DFT results

Calculations on the (0001) surface of alpha-Ga2O3 [R-3c] (6.7 Å film) with HSE06@PBE yield a calculated smallest direct gap of 4.944 eV. When bulk Ga2O3 (α (corundum), R-3c) is measured, the smallest direct gap is 5.3 eV. With vdW-DF-C09, we obtain for intermetallic PtNi$_{2}$ [No. 71] a density of states within about 0.2 eV of the Fermi level of 1.532 states/eV per atom, a mean Fermi velocity of 2.651 10⁵ m/s, a spin polarisation near the Fermi level of -68.38 % and a largest spin moment on one atom of 0.668 μB. With PBE, we obtain for Pd$_{6}$Te$_{5}$Se [No. 155] a density of states within about 0.4 eV of the Fermi level of 0.530 states/eV per atom. With PBEsol, we obtain for zirconium titanium germanide (ZrTiGe$_{2}$) [No. 38] a density of states within about 0.2 eV of the Fermi level of 0.466 states/eV per atom and a mean Fermi velocity of 3.671 10⁵ m/s. With PW91, we obtain for the W$_{\mathrm{Mo}}$ defect in orthorhombic Mo$_{2}$C (x_W = 12.5%) a density of states within about 0.4 eV of the Fermi level of 0.544 states/eV per atom. With PBEsol, we obtain for a monoclinic NaOH(010) slab (5.1 Å thick layer) an ionization energy of 4.23 eV. With HSE06, we obtain for a (0001) slab of scandium indium oxide (ScInO$_{3}$) [No. 148] (9.5 Å thick layer) a calculated band gap of 4.69 eV. With PET-OMat-S (machine-learned potential), we obtain for barium zirconium manganese oxide (Ba$_{2}$ZrMnO$_{6}$) [No. 123] (remark: not the ground state) a volume of 13.9 Å³ per atom. Calculations on the (010) surface of Ti2N2O [Cmc21] (6.1 Å film) with PW91 yield a calculated band gap of 2.09 eV. Calculations on a two-dimensional crystal of tungsten molybdenum sulfide (WMoS$_{4}$) [No. 6] (3-layer) with PBE+D3(BJ) yield a cleavage energy of 0.56 J/m². Calculations on the (010) surface of Zr3TiN2 [Amm2] (3.8 Å film) with r2SCAN yield a work function of 3.50 eV. With rev-vdW-DF2, we obtain for the O$_{\mathrm{N}}$ defect (site 4 of 4) in yttrium scandium nitride (YSc$_{2}$N$_{3}$) [No. 10] (substitution level 1/12) (remark: doubtful: it includes the strain energy of another functional's geometry) a substitution energy of -3.18 eV. Calculations on the neutral H$_{\mathrm{i}}$ defect in w-BN (calculated in a cell of 36 atoms) with WC yield a calculated widest gap near the Fermi level of 3.098 eV and a calculated gap between filled and empty levels of 0.991 eV. In experiments on undoped BN (hexagonal (h-BN), P63/mmc), the band gap is 5.8 eV (reflection). Calculations on yttrium calcium cadmium selenide (Y$_{4}$CaCdSe$_{8}$) [No. 216] with PBEsol yield a volume of 28.8 Å³ per atom. Calculations on a neutral Ag vacancy (site 7 of 10) in Ag10Cu2Sn3Sb [Pm] (32-atom cell) with r2SCAN yield a density of states within about 0.4 eV of the Fermi level of 0.280 states/eV per atom. Calculations on the Fe$_{\mathrm{Ga}}$ defect in GaAlPAs [No. 160] (substitution level 1/7) with LDA (remark: doubtful: the moment doesn't fit the electron count, so bands are partly filled on this k-mesh) yield a net spin moment of the cell of 4.29 μB and a largest spin moment on one atom of 2.975 μB.